## Cr8N in P42/mnm, (100) surface, 16.5 Å film
DFT-HSE06 results
work function φ: 4.76 eV

## Co3Pd5 in P4/mmm
SevenNet-0 (machine-learned potential) results
Hill shear modulus: 57.05 GPa
modulus of elasticity (Hill average): 153.6 GPa
C11: 289.9 GPa
C12: 58.48 GPa
C13: 145.9 GPa
C33: 213.5 GPa

## In3Pt2 in P-3m1, Hg replacing In (Hg(In)) (11-fold site), 1 in 18
DFT-HSE06 results
electronic DOS in a window of about ±0.4 eV centered on the Fermi energy: 0.206 states/eV per atom

## ilmenite NiO3Ti in R-3, Y replacing Ti (Y(Ti)), 1 in 8
LDA+U results
remark: not the ground state
net μ_spin per cell: 15 μB
maximum spin magnetic moment on a single atom: 1.704 μB

## C11b Ge2Mo, In replacing Ge (In(Ge)), 1 in 18
DFT-PBEsol results
electronic DOS in a window of about ±0.4 eV centered on the Fermi energy: 0.290 states/eV per atom

## AgZn4 in Immm, (001) face, 20.4 Å film
DFT-r2SCAN results
avg. NN distance rNN: 2.666 Å
geometric slab thickness excluding atomic radii: 19.18 Å
shortest interatomic distance d_min: 2.600 Å

## ZrTeS2 in Pm
HSE06+D3(BJ) results
electronic DOS in a window of about ±0.4 eV centered on the Fermi energy: 0.100 states/eV per atom

## Pb5Se7Sn2 in C2/m, N replacing Se (N(Se)) (site 4 of 4), 1 in 14
DFT-HSE06 results
substitution energy E_sub: 3.95 eV